Computed values

formula  space group  system  method  remark  result
cubic gallium arsenide  -  Li–Zn defect pair (Li_i–Zn_Ga), charge 0, atom: As with 3 Ga at 2.45 to 2.47 Å, 1 Li at 2.46 Å and 1 Zn at 2.50 Å, 2.5 Å from the defect  HSE06 ΔSCF on r2SCAN geometries  such values missed their lab check; one k-point can split like atoms by about 0.3 eV  core-level As 3d binding-energy shift (relative to the perfect crystal) -0.14 eV
B3 aluminum arsenide  -  H–Te defect pair (H_i–Te_As), charge 0, atom: As with 4 Al at 2.43 to 2.46 Å, 3.0 Å from the defect  PBEsol ΔSCF on r2SCAN geometries  such values missed their lab check; one k-point can split like atoms by about 0.3 eV  core-level As 3d binding-energy shift (relative to the perfect crystal) -0.12 eV
cubic boron arsenide  -  Si–As defect pair (Si_B–As_B), charge -1, atom: As with 4 As at 2.38 to 2.72 Å and 1 Si at 2.52 Å, part of the defect  r2SCAN ΔSCF  such values missed their lab check; one k-point can split like atoms by about 0.3 eV  core-level As 3d binding-energy shift (relative to the perfect crystal) -1.42 eV; initial-state part of the As 3d shift (relative to the perfect crystal) -0.91 eV; final-state (screening) part of the As 3d shift (relative to the perfect crystal) -0.51 eV
4H-SiC  P63mc  As on Si's site next to Cl on C's site, 4H polytype, charge 0, on the Si site with 4 C at 1.89 to 1.90 Å and the C site with 4 Si at 1.88 to 1.90 Å, atom: As with 3 C at 1.91 to 1.92 Å and 3 Si at 2.52 Å, part of the defect  PBEsol ΔSCF on r2SCAN geometries  such values missed their lab check; less sure, as charge may have moved towards the hole  core-level As 3d binding-energy shift (relative to As on Si's site at charge +1) -1.65 eV